Within r2SCAN+rVV10//rev-vdW-DF2, bond scission in TaI2* yielding TaI* + I* on Al-terminated Al3Ta(110) after adsorption of an additional 17.2 Al atoms nm⁻² (1.4 nm² cell) (remark: the same calculation in rev-vdW-DF2 missed its lab check on clean surfaces' barriers; the surface itself rearranges; an adsorbed state may be short-lived; the products may have a lower form, or attract; the top lies below the separated reactants or products) is found to have a reverse activation barrier from the separately adsorbed products of -0.17 eV.
Within r2SCAN+rVV10//rev-vdW-DF2, the dissociation of adsorbed Si3H8 into adsorbed SiH3SiHSiH3 and adsorbed H on the Si-terminated (011) surface of PtSi (b < a < c setting) precovered with 5.1 F per nm² (1.58 nm² cell) (remark: the same calculation in rev-vdW-DF2 missed its lab check on clean surfaces' barriers) is found to have a reverse activation barrier from the separately adsorbed products of 0.44 eV.
Within optB88-vdW//rev-vdW-DF2, the surface reaction SiH3Cl* → SiH2Cl* + H* on CoSi (100), Co/Si-terminated, carrying 1.9 EtCp per nm² beforehand (1.56 nm² cell) (remark: the same calculation in rev-vdW-DF2 missed its lab check on clean surfaces' barriers) is found to have a reverse activation barrier from the separately adsorbed products of 0.36 eV and an energy of the transition state relative to the gas-phase reactant of -1.14 eV.
Within r2SCAN+rVV10//rev-vdW-DF2, the SiH3Cl* → SiH2Cl* + H* step on a NiSi(111) slab with Ni/Si termination and 1.9 Me-amd per nm² already adsorbed (1.54 nm² cell, Me-amd: N,N'-dimethylacetamidinate) (remark: the same calculation in rev-vdW-DF2 missed its lab check on clean surfaces' barriers; the layer rearranges into a higher form than its reference, and a lower one may exist; the search may have missed a lower arrangement of the layer; the barrier may be too low, as DFT didn't follow the whole path; getting through the layer probably has a higher barrier) is found to have a reverse activation barrier from the separately adsorbed products of 1.25 eV and an energy of the transition state relative to the gas-phase reactant of -0.38 eV.
the reaction HI* → H* + I* on Rh(111) precovered with 7.0 Cl per nm² (1.01 nm² cell) was studied in optB88-vdW//rev-vdW-DF2 (remark: the same calculation in rev-vdW-DF2 missed its lab check on clean surfaces' barriers), where its reverse activation barrier from the separately adsorbed products equals 1.07 eV.
Within r2SCAN+rVV10//rev-vdW-DF2, the reaction HCl* → Cl* + H* on Si-terminated IrSi(011) (axes b < a < c) precovered with 10.2 P per nm² (1.57 nm² cell) (remark: the same calculation in rev-vdW-DF2 missed its lab check on clean surfaces' barriers; the surface itself rearranges; the layer rearranges into a higher form than its reference, and a lower one may exist; an adsorbed state may be short-lived) is found to have a reverse activation barrier from the separately adsorbed products of 0.84 eV.
Within r2SCAN+rVV10//rev-vdW-DF2, the reaction SiH3Cl* → SiH2Cl* + H* on Si-terminated tetragonal MoSi2(112) precovered with 5.6 I per nm² (1.24 nm² cell) (remark: the same calculation in rev-vdW-DF2 missed its lab check on clean surfaces' barriers; the surface itself rearranges; the layer rearranges into a higher form than its reference, and a lower one may exist; an adsorbed state may be short-lived; the search may have missed a lower arrangement of the layer) is found to have a reverse activation barrier from the separately adsorbed products of 1.22 eV.
the reaction SiH4* + I* → SiH3* + HI* on Si-terminated TaSi2(10-12) precovered with 6.5 I per nm² (1.53 nm² cell) was studied in rev-vdW-DF2 (remark: this method missed its lab check on clean surfaces' barriers; the surface itself rearranges; an adsorbed state may be short-lived; the layer rearranges into a higher form than its reference, and a lower one may exist; the barrier may be far too high, as the path may not begin at the reactant's lowest pose; the search may have missed a lower arrangement of the layer), where its reverse activation barrier from the separately adsorbed products equals 0.74 eV.